{"compound": "a-InGaZnO₄", "system": "Zn atom (neighbours O at 1.99, 1.99 and 2.00 Å; H at 1.59 Å; nearest metal Zn at 2.69 Å; 1.59 Å from the defect) at an O vacancy holding two H (charge 0; as two H on metals; the missing O was bonded to 1 Ga and 3 Zn; nearest metals Zn at 1.7 Å, Zn at 1.9 Å, Zn at 2.5 Å, Ga at 3.1 Å and In at 3.4 Å)", "method": "LAK ΔSCF on r²SCAN geometries", "remark": "not checked against measurements; a learned potential made the glass", "core-level Zn 2p binding-energy shift (relative to its element's mean in the defect-free film) [eV]": 0.18}